First-principles data

gas-phase silylation SiH(N(CH3)2)3 + SiH4 → CH3N(CH3)SiH(SiH3)N(CH3)CH3 + HN(CH3)2
functional: transition-state theory with Eckart tunneling on r2SCAN-D4//ωB97X-D3(BJ)
remark: not checked against measurements
log₁₀ of the rate coefficient in cm³ molecule⁻¹ s⁻¹ at 100 °C in the high-pressure limit: -38.7
log₁₀ of the rate coefficient in cm³ molecule⁻¹ s⁻¹ at 200 °C in the high-pressure limit: -33.4
log₁₀ of the rate coefficient in cm³ molecule⁻¹ s⁻¹ at 300 °C in the high-pressure limit: -29.8
log₁₀ of the rate coefficient in cm³ molecule⁻¹ s⁻¹ at 400 °C in the high-pressure limit: -27.3

wurtzite AlN (space group P63mc), interstitial N, charge +1, spin 1, about Cs symmetry, nucleus: Al with 4 N at 1.90 to 1.91 Å, 2.77 Å from the atom with the most spin
functional: r2SCAN on HSE06 geometries
remark: the isotropic part lacks core polarization
isotropic ²⁷Al HFCC: -1.99 MHz
²⁷Al anisotropic hyperfine constant b (A∥ = a + 2b): 0.52 MHz

initially bare Cu(111), after adsorbing 9.1 S per nm², 0.66 nm² cell
functional: r2SCAN+rVV10
remark: a rebuilt layer, which a real surface needn't reach
⟨q_Bader⟩ before modification, lifted surface Cu bonded to 2 added S: -0.03 e
average Bader atomic charge after the modification, for lifted surface Cu bonded to 2 of the added S: 0.41 e
bond length d_avg before modification (unbroken backbonds to Cu neighbors, lifted surface Cu coordinated to 2 added S): 2.518 Å
avg. d(Cu–Cu) of intact backbonds after modification (lifted surface Cu bound to 2 added S): 2.596 Å

bare Ru(0001), reaction MoO2Cl2 → MoOCl2* + O* at a full inhibitor layer of 3-hexyne (bound by hexyne → C6H9* + ½ H2; 3.2 per nm²), less one molecule per cell,, 1.57 nm² cell
functional: optB88-vdW//r2SCAN+rVV10
remark: not checked against measurements; from a constrained structure, not a true saddle
transition-state energy relative to the separated reactants: -0.93 eV
ETS(inhibited) − ETS(uninhibited), each at its best site: 1.54 eV

V-substituted 2H-MoS2 (P63/mmc, 4.17% of Mo replaced, N_V = 7.7×10²⁰ cm⁻³), neutral dopants periodically arranged in the layered bulk, cell fixed to the undoped r2SCAN+rVV10 one, spin-orbit interaction omitted
functional: TASK on r2SCAN+rVV10 geometries
remark: the same calculation in HSE06 missed its lab check; the band edge that is followed isn't the host's outermost in this method
computed dopant-induced band-gap change ΔEg between host-derived band edges: -0.060 eV

half-monolayer (2×1) phase of O in triply coordinated sites on Mo(110), C atom (in C8H8O2Ru; bonded to O and Ru) of reacted tricarbonyl(1,3-cyclohexadiene)ruthenium (split into C8H8O2Ru (on Mo and O) and CO (on Mo)), coverage = 0.89/nm2
functional: r2SCAN+rVV10
remark: other products may be lower
d(C–O): 1.15 Å
d(C–Ru): 1.84 Å
height relative to the topmost heavy atom of the surface before adsorption: 2.2 Å

Si-I, (Cu_i–Sn_Si) defect complex, charge +1, atom: Cu with 9 Si at 2.43 to 2.78 Å and 1 Sn at 2.77 Å, part of the defect
functional: HSE06 ΔSCF on r2SCAN geometries
remark: such values missed their lab check, which had only other elements; one k-point can split like atoms by about 0.3 eV
ΔEB(Cu 2p) relative to Cu_i (q = +1): -0.07 eV

reaction Hhfac* → hfac* + H* on Ir(211), Hhfac: hexafluoroacetylacetone (enol), hfac: hexafluoroacetylacetonate
functional: RPBE//rev-vdW-DF2
transition-state energy relative to the adsorbed reactant: 1.07 eV
saddle-point energy with respect to the gaseous reactant: 0.30 eV

180° domain wall on the (21-30) plane in wurtzite AgI, stepped IDB* (a kink each 2½ cells), propagating through movement of those kinks
functional: DFT-r2SCAN
remark: not checked against measurements
EDW: 22.5 mJ/m²
Ea for one-step motion of the whole domain wall, per unit area: 20.9 mJ/m²
difference in polarization between the domains on either side of the wall: 42.5 μC/cm2

a-InGaO (In:Ga = 1:2), In atom (neighbours O at 2.08, 2.09, 2.14, 2.17, 2.21 and 2.34 Å; nearest metal Ga at 2.85 Å; 5.03 Å from the defect) at an O vacancy (charge +1; the missing O was bonded to 1 In and 3 Ga; nearest metals Ga at 1.8 Å, Ga at 1.8 Å, Ga at 2.3 Å, In at 2.8 Å and Ga at 3.1 Å)
functional: HSE06 on r2SCAN geometries
remark: not checked against measurements; a learned potential made the glass; this method's Ga and In couplings were 30 to 70% too small in two measured radicals; the isotropic part lacks core polarization; this form is never the stable one in HSE06
a_iso(¹¹⁵In): 100 MHz
principal ¹¹⁵In hyperfine coupling constant of least magnitude: 98.0 MHz
principal hyperfine parameter Aii of ¹¹⁵In (second largest in magnitude): 98.0 MHz
strongest principal hyperfine coupling to the indium-115 nucleus: 104 MHz

one ruthenium adatom on a 1×1 commensurate molybdenum overlayer two atomic layers thick on Ta(110)
functional: transition-state theory on PBEsol with r2SCAN+rVV10's prefactor
remark: not checked against measurements; the added element's arrangement is assumed
hopping rate per path in the easiest direction at 25 °C: 21 s⁻¹
hopping rate per path in the easiest direction at 100 °C: 3100 s⁻¹
hopping rate per path in the easiest direction at 250 °C: 950000 s⁻¹
hopping rate per path in the easiest direction at 400 °C: 2.3e+07 s⁻¹

amorphous Ga-Zn oxide (Ga:Zn = 1:5), O atom (bonded to 2 Ga and 1 Zn; 2.47 Å from the defect) at interstitial H (charge -1; as a hydroxyl; nearest metals Zn at 2.2 Å, Ga at 2.3 Å, Zn at 2.5 Å, Zn at 2.6 Å and Zn at 2.7 Å)
functional: DFT-r2SCAN
remark: not checked against measurements; a learned potential made the glass; metals trap two of the electrons, and in HSE06 such forms are almost never as stable as charge +1; includes a lasting rearrangement of the glass; without the cell's charged background, about 0.2 eV higher per unit of positive charge; with the core hole its sign may differ
ΔEB(O 1s, initial state) with respect to the pristine-film O average: -0.29 eV
ΔEB(O 1s, initial state) with respect to the same site in the defect-free cell: -0.30 eV